1. Pt5S4Se6 (P-3m1), neutral Se vacancy (site 3 of 3), 60-atom cell, from the pure elements: PET-MAD-S 1.6 (machine-learned potential) (remark: doubtful: it includes the strain energy of another functional's geometry) formation energy 2.23 eV
2. Cu2 Ti1 W5 (No. 115): HSE12s average volume per atom 14.8 Å^3/atom
3. Be1 Li1 N1 (No. 14), (001)-oriented surface, thickness t = 11.8 Å: PBEsol calculated band gap E_g 1.55 eV
4. Mg1 Ru2 V1 (No. 123): r2SCAN lattice constant a 2.997 angstrom, lattice parameter c 6.268 angstrom, crystal density 8.182 g/cm^3, average nearest-neighbour interatomic distance 2.595 angstrom, min. internuclear distance 2.551 angstrom
5. La4CuZn (P4/mmm), neutral La-on-Zn antisite, 24-atom cell: SG4 average DOS within approximately ±0.4 eV of the Fermi level 1.360 states/eV per atom
6. IrPd8 (I4/mmm): PBEsol average DOS within approximately ±0.2 eV of the Fermi level 2.014 states/eV per atom, G_Hill 68.76 GPa, Hill Young's modulus E_H 187.0 GPa, C11 330.9 GPa, C12 142.1 GPa, C13 192.5 GPa
7. Ca4Al2N (I41/amd): LDA average DOS within approximately ±0.4 eV of the Fermi level 0.390 states/eV per atom
8. ScTeI (P3m1), sheet, 4 layers: LDA (remark: doubtful) vacuum work function 4.09 eV